C5H12Cl2N4OZn (P-1, #2) | HSE06 | theoretical band gap 5.77 eV
MnTlNaBr4 (P2_1/m, #11) | r²SCAN+U+rVV10 shifted to the HSE06 gap | onset of direct absorption at 1 per μm 4.57 eV | theoretical onset above band gap 0.07 eV | onset of direct absorption at 10 per μm 4.75 eV | direct absorption at 589 nm 0.00 per μm | efficiency of an ideal solar cell 0.5 μm thick by direct absorption 0.0 %
BaLaRhO4 (I4mm) | HSE06 | theoretical band gap 1.55 eV
WCa2O5 (C2, #5) | r²SCAN shifted to the HSE06 gap | onset of direct absorption at 1 per μm 5.37 eV | theoretical onset above band gap 0.32 eV | onset of direct absorption at 10 per μm 5.72 eV | direct absorption at 589 nm 0.00 per μm | efficiency of an ideal solar cell 0.5 μm thick by direct absorption 0.0 %
scandium tellurate (P321, #150) | r2SCAN | electron density of states mass 0.98 m_e | effective density of conduction states at 300 K 2.4e+19 per cm³ | distance to the next conduction band 0.30 eV | hole mass 11 m_e | hole density of states mass 13 m_e | effective density of valence states at 300 K 1.2e+21 per cm³
CuSb2F8 (C2/m, #12) | r²SCAN+rVV10 | energy above hull 73 meV/atom | cohesive energy 3.79 eV/atom | density 4.62 g/cm³ | formation energy with spin-orbit coupling -2.249 eV/atom
Co4B6O13 (I-43m, #217) | r²SCAN+U | field gradient Vzz (Co) 3.30 ×10²¹ V/m² | field gradient's asymmetry (Co) 0.13 | quadrupole coupling size (Co) 33.6 MHz | highest NQR line (Co) 7.18 MHz | field gradient Vzz (B) -0.137 ×10²¹ V/m² | field gradient's asymmetry (B) 0.00
GaInBa2N (P2_1/m, #11) | r²SCAN+rVV10 | unscreened plasma energy of free electrons 3.13 eV | least unscreened plasma energy over polarisations 0.83 eV | lowest plasmon 9.73 eV | sunlight absorbed by an opaque piece 60 % | daylight through a 10 nm film 47 % | width of hyperbolic range 0.84 eV
Ti2Ta4Al3C3 (C2/c) | r2SCAN | nearest neighbours (Ti–C) 2.13 Å | nearest neighbours (Ta–C) 2.15 Å | nearest neighbours (Ti–Al) 2.85 Å
RbFrSe2 (P-62m, #189) | r²SCAN+rVV10 | energy of formation -1.08 eV per atom
HfZr3S8 (R-3m) | r²SCAN+rVV10 shifted to the HSE06 gap | refractive index at 589 nm (across c) 3.44 | refractive index at 589 nm (along c) 2.80
MnSbO (P4/nmm, #129) | r²SCAN+rVV10 | electrons per atom (filled shells, O 2p) 5.2 | band centre from the Fermi level (filled shells, O 2p) -5.45 eV
Ce2Cs2SeS3 (P3m1, #156) | HSE06 | theoretical least direct gap 2.96 eV
PuHCl5 (C2/c, #15) | r²SCAN+rVV10 | energy above hull 81 meV/atom | cohesive energy 3.44 eV/atom | density 3.92 g/cm³ | formation energy with spin-orbit coupling -1.653 eV/atom
MnAc2O2Se2 (P-4m2, #115) | r²SCAN shifted to the HSE06 gap | refractive index at long wavelengths 2.29 | electronic permittivity 5.25 | refractive index at 589 nm 2.40 | birefringence at long wavelengths 0.076 | birefringence at 589 nm 0.109 | Abbe number 14
TiCr2Tl2Se6 (C2/m, #12) | r²SCAN+SOC | magnetic anisotropy constant 0.048 MJ/m³ | magnetic anisotropy energy 0.041 meV per magnetic atom | spin magnetisation 0.26 T